Calculated properties

We ran DFT-r2SCAN on monoclinic BaGa3SbO5 in Pm and found that its net spin moment is 0.00 μ_B/atom.
When monoclinic Cs5KAsI3 in C2/m is calculated with DFT-r2SCAN, the net spin moment is 0.00 μ_B/atom.
We ran r²SCAN+U+rVV10 on orthorhombic MnSnVO6 in Pbcn (remark: the magnetic order is undecided) and found that its net spin moment is 0.44 μ_B/atom.
We ran r²SCAN+rVV10 on trigonal SiCO4 in P-3m1 and found that its net spin moment is 0.00 μ_B/atom.
When monoclinic CuCd3O4 in Pm is calculated with r²SCAN+U (remark: the magnetic order is undecided), the net spin moment is 0.12 μ_B/atom.
We ran DFT-r2SCAN on monoclinic CaB2TeO6 in Cc and found that its net spin moment is 0.00 μ_B/atom.
When CuNiO2 in Cmcm is calculated with r²SCAN+U, the net spin moment is 0.00 μ_B/atom.
We ran r²SCAN+rVV10 on monoclinic Cr2IrSe5 in Pm (remark: the magnetic order is undecided) and found that its net spin moment is 0.00 μ_B/atom.